Within r2SCAN, YZnAsO (P63mc) is found to have a strain at the best match to Si(111) that keeps its symmetry of 2.2 %, a smallest cell that fits Si(111) within 2% of 167 Å², a strain at the best simple match to Si(111) that keeps its symmetry of 2.2 % and a strain at the best simple match to Si(111) of 2.2 %. ordered Cs0.5Li0.5Cl (P4/nmm) was studied in r2SCAN, where its density equals 3.07 g/cm³, its energy above competing phases equals 7 meV/atom and its cohesive energy equals 3.38 eV/atom. Within r²SCAN+U, KMnCl2 (P4/mmm) is found to have a formation energy of -1.51 eV/atom. Within r2SCAN, Ag6Mo2O7ClF3 (P3m1) is found to have a magnetic moment of 0.00 μB/atom. Within r2SCAN, Mn5Co2Al3 (P4/mmm) is found to have a density of 6.10 g/cm³, a cohesive energy of 3.89 eV/atom and a states at Fermi level of 0.44 per eV per atom. Within r2SCAN, cubic BaFeO3 is found to have a size of the spin polarisation at Fermi level of 98 %. Ba3Pb2Fe4O11 (I4/mmm) was studied in r2SCAN, where its strain at the best match to Fe(001) that keeps its symmetry equals 3.5 %, its smallest cell that fits Fe(001) within 2% equals 74 Å² and its strain at the best simple match to Fe(001) equals 3.5 %. LaMn2O6 (P-31m) was studied in r2SCAN, where its largest atomic moment equals 2.25 μB, its magnetisation equals 0.54 T, its size of the spin polarisation at Fermi level equals 100 % and its lead of parallel spins over the best other order equals 13 meV per magnetic atom. Within r2SCAN, C15 ScNi2 is found to have a magnetic moment of 0.00 μB/atom. Within r²SCAN+U, RbMnCl3 (Pm-3m) is found to have a volume of 26.1 Å³/atom. NaFeO2 (sodium ferrite) (I-42d) was studied in r2SCAN, where its density equals 3.46 g/cm³, its energy above competing phases equals 12 meV/atom and its cohesive energy equals 4.64 eV/atom. When NaFeO2 (phase not stated) is measured, the density is 4.05 g/cm³. Within r2SCAN, MnFeO2 (Cc) is found to have a largest atomic moment of 3.82 μB and a magnetisation of 0.24 T. Within r2SCAN, TiMn2Be (Fm-3m) is found to have a formation energy of -0.04 eV/atom. NiFeN (P4/mmm) was studied in r2SCAN, where its magnetic moment equals 0.96 μB/atom. ScNi4B (P-6m2) was studied in r2SCAN, where its formation energy equals -0.25 eV/atom. alpha-ferric fluoride was studied in r²SCAN+U, where its magnetic moment equals 0.00 μB/atom.